First-principles data

crystal, case, method, remark, log10 of the reverse rate constant in s⁻¹ (250 °C)
bare TiN(100), "reaction Ru(tmm)(CO)3 → Ru(tmm)(CO)2* + CO* (Ru(tmm)(CO)3 = tricarbonyl(trimethylenemethane)ruthenium) at a full inhibitor layer of dichlorodimethylsilane (bound by SiMe2Cl2 → SiC2H6Cl* + Cl*; 1.7 per nm²), less one molecule per cell,, 1.78 nm² cell, gas at 10 Pa", transition-state theory on r2SCAN+rVV10, "not checked against measurements; from a constrained structure, not a true saddle; with estimated vibrations", 10.4
amorphous HfO2 with 6.7 F per nm², "reaction F* + HfCl4 → Cl* + HfFCl3, 1.19 nm² cell, gas at 10 Pa", transition-state theory on HSE06-D3(BJ)//r2SCAN+rVV10, r2SCAN+rVV10 missed its lab check on sticking probabilities; one patch of a glass that a learned potential made; the saddle may be that of another motion; the slab has a lower form, 6.7